Calculated properties

| Compound | Space group | Case | Functional | Remark | Shortest Ni–Te bond length, q = +2 [angstrom] |
|---|---|---|---|---|---|
| rhombohedral Sb2Te3 | R-3m | interstitial Ni | DD-RSH-CAM | this charge state isn't settled | 2.85 |